Within r²SCAN, Bi at the (530)[001] Σ17 symmetric tilt GB in bcc Mo (one impurity atom per 0.87 nm²) (remark: not checked against measurements) is found to have a free-surface segregation energy from a substitutional site in bulk Mo (negative if bound) (solute at its most stable site on either fracture surface) of -4.84 eV.